{"formula": "InSb:S (F-43m, N_S = 4.5×10²⁰ cm⁻³, 3.12% of Sb sites)", "case": "periodically repeated neutral impurity, at the pure host's r2SCAN+rVV10 lattice constants, SOC not included", "xc": "LAK on r2SCAN geometries", "remark": "not checked against measurements", "height of the Fermi level above the conduction band bottom for rigid-band doping of the pure crystal to the same free-electron density [eV]": 0.861, "N(E_F) of the undoped host with rigid bands filled to the same electron concentration [per eV per cm³]": 2.7e+21}
{"formula": "diamond cubic Si", "sg": "Fd-3m", "case": "Sb on Si's site next to Sb on Si's site, net spin 0 μB at charge +2 and 1 μB at charge +1", "xc": "HISS", "remark": "the pair isn't bound at some charges; depends on the cell's size", "ΔQ (+2/+1) [amu^½ Å]": 0.40, "maximum atomic displacement between charge states +2 and +1 [Å]": 0.02}